Computed values

Re8Al9Ge7 (space group P4mm) by DFT-r2SCAN → formation energy from the elements -0.25 eV atom⁻¹
cobalt diarsenide (space group No. 225) by DFT-r2SCAN → formation energy from the elements 0.01 eV atom⁻¹; vs experiment: CoAs2 (marcasite, Pnnm): formation enthalpy -22 kcal/mol, or -0.318 eV/atom (298 K)